Simulation summary

transition-state theory on r2SCAN+rVV10 predicts that (cyclopentadienyl)tris(dimethylamido)hafnium adsorbed on a full inhibitor layer of bis(dimethylamino)dimethylsilane (bound by SiMe2(NMe2)2 + H* → SiC4H12N* + C2H7N; 1.7 per nm²), less one molecule per cell, on amorphous HfO2 with 6.7 OH per nm² (1.19 nm² cell) (remark: not checked against measurements; one patch of a glass that a learned potential made; with estimated vibrations) has an Arrhenius E_a for molecular desorption at 250 °C of 1.32 eV, a log10 of the pre-exponential factor for molecular desorption in s⁻¹ at 250 °C of 19.1, a common logarithm of k_des in s⁻¹ for the molecularly adsorbed species leaving intact at 150 °C of 3.4, a common logarithm of k_des in s⁻¹ for the molecularly adsorbed species leaving intact at 250 °C of 6.4 and a common logarithm of k_des in s⁻¹ for the molecularly adsorbed species leaving intact at 350 °C of 8.4. DFT (LDA) predicts that Sc-doped wurtzite AlN with Sc on 8.33% of cation sites (film orientation (0001), -1% biaxial strain, Al₄₄Sc₄N₄₈ simulation cell, one quasi-random structure) (remark: not checked against measurements) has a longitudinal bulk acoustic wave velocity along the c axis, open circuit of 10.49 km s⁻¹. r2SCAN+rVV10 gives monoclinic HfO₂, space group P21/c, doped with strontium (3.12% of cation sites) and containing 1.56% compensating oxygen vacancies (polar-phase (111) in-plane lattice, ε_∥ = +2%, this phase in its lowest-energy epitaxial orientation, single quasirandom Hf₃₁SrO₆₃ supercell) (remark: not checked against measurements) a tr(ε^S)/3 (static, relative) of 18.4, a static κ normal to the film at fixed strain, with the long axis about 55° and the 2-fold axis about 55° off the film normal and the normal in the obtuse angle of 19.5, an orientationally averaged ε_∞ of 4.66, a smallest principal static relative permittivity, strain-clamped of 15.6, a median principal value of the static relative permittivity tensor, constant strain of 19.5 and an ε_max^S (static, largest principal value) of 20.0. r2SCAN+rVV10 gives a surface In atom (bonded to 3 O, and to C of the adsorbate; 0.6 Å below the adsorbate-free surface's top heavy atom) beside reacted AlMe3 (split into C2H6Al (on O and Zn) and CH3 (on In)) on bare a-InGaZnO₄ surface (at a coverage of 0.86/nm²) (remark: one small patch, and a learned potential made the glass; other products may be lower) a shortest In–O bond length of 2.01 Å, a largest bond length d(In–O) of 2.19 Å and an indium–carbon bond distance to the adsorbate of 2.16 Å.